{"formula": "InAl₃BP₅", "sg": "R3m", "xc": "r2SCAN+SOC", "remark": "doubtful: it includes the strain energy of another functional's geometry", "heat of formation [eV per atom]": -0.40}